Computed values

r2SCAN + spin-orbit coupling run on tetragonal calcium cobalt palladium silicide (CaCoPdSi2) in I-4m2 finished: magnetocrystalline anisotropy K = 0.058 MJ/m³, magnetocrystalline energy = 0.030 meV per magnetic atom
r2SCAN meta-GGA run on monoclinic Sc-Pd-Pt compound Sc4Pd5Pt in C2/m finished: Vzz at the Pt nucleus = -26.6 ×10²¹ V/m², asymmetry parameter η of the Pt EFG tensor = 0.89
r2SCAN+U run on triclinic barium dysprosium iron oxide (BaDyFe4O7) in P1 finished: single-axis rms displacement u_rms (Ba, 298 K) = 0.110 angstrom, single-axis rms displacement u_rms (Dy, 298 K) = 0.079 angstrom, single-axis rms displacement u_rms (Fe, 298 K) = 0.099 angstrom, single-axis rms displacement u_rms (O, 298 K) = 0.108 angstrom
r2SCAN meta-GGA run on tetragonal Nb-Cr-Mn compound Nb5CrMn4 in P4/mmm finished: formation energy relative to the convex hull = 83 meV atom⁻¹